Simulation summary

crystal & case & theory & remark & result \\
\hline
a Ge dangling bond (backed by two Ge and one O) near the interface of GeO2 on Ge(001) & 0.9 Å into the Ge from interface 1, total charge -1, reaction: Ge-H + H in a bond of the channel → bare Ge + H2 & DFT-r2SCAN & one path at one site in one model; the bonds that change differ from those named; not checked against measurements & activation energy of the forward reaction 0.75 eV; E$_{TS}$ − E$_{FS}$ 1.08 eV; reaction energy -0.33 eV \\
hydroxylated (-111) face of monoclinic-phase HfO$_{2}$ bearing 2.3 terminal and 2.3 bridging OH groups per square nanometer & surface Hf atom (bonded to 6 O, and to N of the adsorbate; 1.7 Å below the adsorbate-free surface's top heavy atom) beside the adsorbed product of the step O-H* + O-Hf(NEtMe)3* → (O)2Hf(NEtMe)2* + HNEtMe (earlier: Hf(NEtMe)4 binds at O-H and loses NEtMe as HNEtMe), adsorbed at an areal density of 0.76/nm² & r2SCAN ΔSCF on r2SCAN+rVV10 geometries & its lab check passed, but had no case like this; the product may have lower forms; less sure for a transition metal in a compound & Hf 4f7/2 relative binding energy (substrate line set to zero) 0.01 eV; initial-state component of the Hf 4f7/2 binding energy shift with respect to the substrate line 0.05 eV; Hf 4f7/2 final-state shift vs. the substrate line -0.04 eV \\